DFT results

With PBEsol on HSE06 geometries, we obtain for a Si vacancy (charge +2; 3.8 Å into the 4H-SiC from the interface; nearest its centre are C at 0.5 Å, C at 1.6 Å and C at 1.6 Å) in a stack of SiO2/4H-SiC(11-20) interface (remark: atoms' shifts narrowly missed their lab check; one small model of the interface; atoms move off their sites) a C 1s ΔBE due to the defect (initial state, single atom, r = 0.5 Å from the defect centre) of 4.31 eV, a defect-induced chemical shift of the carbon 1s binding energy (initial state, one atom, lower-valued of 2 environments at 1.6 Å from the defect centre) of 1.84 eV, an initial-state ΔBE(C 1s) due to the defect (single atom, higher ΔBE of 2 site types 1.6 Å from defect center) of 1.96 eV, a C 1s ΔBE due to the defect (initial state, single atom, r = 1.7 Å from the defect centre) of 1.77 eV, a Si 2p ΔBE due to the defect (initial state, single atom, r = 2.9 Å from the defect centre) of 0.83 eV and a defect-induced ΔEB(Si 2p) (initial state, averaged over 4 atoms 3.0 Å from the defect center, lower of 2 distinct values there) of 0.87 eV.
With TASK on r2SCAN geometries, we obtain for In2O3 (Ia-3) with Si on 1.56% of the In sites (4.8×10²⁰ cm⁻³) (periodic array of neutral dopants, site beside 6 O, at the undoped r2SCAN lattice, site symmetry -3, no spin-orbit coupling) (remark: not checked against measurements; another form is close in energy, and other methods may prefer it) a Fermi level relative to the conduction band minimum of the undoped host at the same electron concentration with a jellium background of 0.761 eV.
With r2SCAN+rVV10, we obtain for the etch step (*Si)(*SiH)2SiI + HI(g) → (*SiH)2SiI2 + *SiH (HI breaking the Si-Si back bond) on Si(110) with a monolayer of H (one on each outermost Si atom) (periodic slab with a lateral area of 1.25 nm²) (remark: this method missed its lab check on barriers) a forward barrier from the adsorbed state of 2.52 eV, a transition-state energy relative to the separated reactants of 2.32 eV, an Ea (reverse) of 2.62 eV and a ΔE‡_overall (maximum of Ej − Ei with state j after state i) of 2.52 eV.
Calculations on a Hf atom (bonded to 5 O at 1.92 to 2.18 Å; 2.2 Å from the defect's centre; 1.2 Å into the monoclinic HfO2 from the interface) at an O vacancy (charge +2; 0.7 Å into the monoclinic HfO2 from the interface) in a stack of monoclinic HfO2(001) slab supported on non-crystalline SiO2 with HSE06 ΔSCF (remark: atoms' shifts narrowly missed their lab check; one small model of the interface; the frozen core made Hf's shifts 21% too large in test molecules) yield a Hf 4f chemical shift relative to the same atom in the absence of the defect of 1.34 eV.